Simulation summary

- CsRbAg6Se4 (space group Cm): DFT-HSE06 average bond length from Cs to its 20 closest atoms 4.102 Å, average bond length from Rb to its 20 closest atoms 4.094 Å